Calculated properties

crystal & symmetry & case & theory & result \\
\hline
C16H10ZnN4S4 & C2, monoclinic & (010) plane strained biaxially by +1% & DD-r2SCANH & calculated smallest direct gap 4.890 eV \\
SnPbMg2Se4 & P2/m, monoclinic & - & r²SCAN & calculated smallest direct gap 0.863 eV \\
C16H4Cl4N4 & P-1, triclinic & - & HSE06+D3 & calculated smallest direct gap 2.383 eV \\
Mo2WS2Se4 & Cm, monoclinic & (001) plane strained biaxially by -2.4% & HSE06+D3 & calculated smallest direct gap 1.938 eV; energy relative to the unstrained cell 9.479 meV/atom; mean in-plane stress, positive in tension -3.511 GPa \\
C16H4I4N4 & P-1 & at 1.5 GPa & HSE12s & calculated smallest direct gap 1.821 eV \\
vacancy-ordered double perovskite Cs2TeBr6 & - & - & HSE & calculated smallest direct gap 3.026 eV; hole mass (harmonic mean over directions) 1.865 m_e \\
C10H15N3S8 & P1, triclinic & - & r2SCAN+D3(BJ) & calculated smallest direct gap 1.823 eV \\
CS2 & Cmce, orthorhombic & at 2 GPa & DD-r2SCANH & calculated smallest direct gap 4.464 eV; median energy of the optical transitions 6.086 eV \\
Si7Ge2Sn5 & R3m, rhombohedral & (10-10) plane strained biaxially by -0.8% & HSE & calculated smallest direct gap 0.331 eV \\
Be2Hg3Se4Te & Imm2, orthorhombic & in the Cd3Be2Se4Te lattice & HISS+SOC & calculated smallest direct gap 0.882 eV \\
ZnBaO2 & P3121, trigonal & - & GLLB-SC & calculated smallest direct gap 4.790 eV \\
MgGeF6 & P-31c, trigonal & - & HSE & calculated smallest direct gap 8.523 eV; median energy of the optical transitions 17.97 eV \\
Ga3AlP2As2 & Cm, monoclinic & - & HSE06@PBE & calculated smallest direct gap 2.056 eV \\
ZnPb3SSe3 & Amm2, orthorhombic & at 1 GPa & r²SCAN & calculated smallest direct gap 0.643 eV \\
Bi4As2Se3 & P-3m1, trigonal & +1.5% [1-100] uniaxial strain, lateral dimensions fixed & HSE06+D3 & calculated smallest direct gap 0.763 eV; energy relative to the unstrained cell 1.862 meV/atom; uniaxial stress, positive in tension 1.457 GPa \\
SrCdGe2As4 & P1 & - & HSE & calculated smallest direct gap 0.695 eV; hole mass (harmonic mean over directions) 0.324 m_e \\